First-principles data

H at an interstitial site in amorphous Sn-Zn oxide (Sn:Zn = 1:2 at. ratio) (H in a hydroxyl, charge state q = +1, hydroxyl O attached to Zn at 1.94 Å and to Sn at 2.12 Å, next O 2.01 Å from this H) was studied in r²SCAN (remark: a learned potential made the glass; this method's wavenumbers just missed their lab check), where its O-H stretching frequency in the harmonic approximation equals 3487 cm^-1, its bond length d(O-H) equals 0.978 Å and its QB(H) equals 0.60 e.
AlMe2Cl adsorbed on α-quartz SiO2(0001) with 9.7 geminal silanols per nm² (molecular adsorption, coverage 0.70 nm⁻²) was studied in r²SCAN+rVV10, where its closest bonding distance of adsorbate Al to surface O equals 1.95 Å, its d_min(H···Cl) for O-H···Cl hydrogen bonds donated by the surface equals 2.11 Å, its largest Al-Cl bond length change upon adsorption equals 0.092 Å and its largest Al-C bond length change upon adsorption equals 0.022 Å.
Within r²SCAN+rVV10, a supported Co_3 cluster on bare NiAl(110) (most stable flat-lying geometry) is found to have a shortest intracluster Co–Co distance of 2.39 Å, a shortest bond length to surface Ni of 2.31 Å, a Bader charge transfer from the cluster to the support (positive when the cluster loses electrons) of -0.98 e, a Hirshfeld net spin population N↑ − N↓ of the cluster of 6.0 Bohr magnetons and an E_adh, frozen free-cluster reference (positive = bound) of 7.63 eV.
Within PBE0-D3(BJ)//ωB97X-D3(BJ), gaseous ZrCl3 (name: zirconium trichloride) (remark: not checked against measurements; a ground state's spin is unsure) is found to have an adiabatic EA of 1.29 eV and a vertical photodetachment energy of the anion of 1.39 eV.
Within LAK on r²SCAN geometries, a Ga atom (with a share of the trapped electrons; neighbours O at 1.84, 1.92 and 1.92 Å; nearest metal Zn at 2.51 Å; 1.67 Å from the defect) at an O vacancy (charge 0; the missing O was bonded to 1 In, 2 Ga and 1 Zn; nearest metals Ga at 1.7 Å, Zn at 1.8 Å, In at 2.4 Å, Ga at 2.5 Å and Ga at 3.4 Å) in low-density amorphous InGaZnO4 (5.53 g/cm³) (remark: such values missed their lab check; a learned potential made the glass) is found to have a ⁷¹Ga quadrupole coupling constant (C_Q) of 25.9 MHz and an electric field gradient asymmetry parameter of 0.54.
an unsupported 6-cation-layer HfO2 (100) slab cleaved from the antipolar Pbca phase (Miller indices based on a 10.0 × 5.2 × 5.0 Å unit cell, each surface carrying 1 extra O in peroxide form per 26 Å² cell) was studied in r²SCAN+rVV10 (remark: not checked against measurements), where its layer-averaged bond length for cation layer 1 (layer 1 outermost, both faces averaged) equals 2.117 Å, its layer-averaged bond length for cation layer 2 (layer 1 outermost, both faces averaged) equals 2.108 Å and its layer-averaged bond length for cation layer 3 (layer 1 outermost, both faces averaged) equals 2.131 Å.
Within r²SCAN+rVV10, monoclinic (P21/c) ZrO2 with Y on 6.25% of the cation sites, Ge on 3.12% of the cation sites and compensating vacancies on 1.56% of the O sites (stress-free, one quasi-random Zr29Y2GeO63 cell) is found to have an average effective coordination number of O of 3.3 and an average bond length of O of 2.129 Å.
the dissociation step *Al(CH3)3Cl → *Al(CH3)2Cl + *CH3 on the (0001) facet of Ru was studied in optB88-vdW//rev-vdW-DF2 (remark: this method puts whole depositions too far uphill; a bond is so stretched that an adsorbate may be little more than its pieces), where its reaction energy with each species adsorbed separately equals 0.12 eV.
Ni on Si's site in TiSi (Pnma) was studied in r²SCAN + defect scattering theory (remark: not checked against measurements; only the initial slope, as a whole at.% may add far less), where its average residual resistivity per at.% over crystal directions, dilute limit equals 117 μΩ cm per at.%, its specific residual resistivity along the a axis (dilute limit) equals 123 μΩ cm per at.%, its Δρ0,b/c in the dilute limit equals 121 μΩ cm per at.% and its Δρ0,c per at.% in the dilute limit equals 106 μΩ cm per at.%.
the gas-phase dissociation RuF2Cl⁺ → RuFCl + F⁺ was studied in ωB97M-V//ωB97X-D3(BJ) (remark: not checked against measurements; a ground state's spin is unsure), where its E_diss at 0 K equals 10.33 eV.
Within r²SCAN with HSE06 band edges, Ti-site Si in cubic strontium titanate (#221) is found to have a highest stable charge state of 2 e and a lowest stable charge state of 0.00 e.
Within r²SCAN on r²SCAN+rVV10 geometries, one N2 molecule in phosphosilicate glass with one P to eight Si (modelled as Si32P4O74) (remark: not checked against measurements; the glass is a bond-switching model) is found to have a median permeation barrier over 5 cells (highest point on the lowest-barrier path through the glass, relative to the free gas) of 1.07 eV and a 5-cell median of the bottleneck energy on the easiest diffusion path through the glass, relative to the most stable site of 1.13 eV.